Task: estimate the MACE-MPA-0+D3(BJ) (machine-learned potential) result for Be2LiNaP2 in P-3m1, #164 (remark: without LO-TO splitting).
Answer: highest zone-center phonon frequency 642 cm⁻¹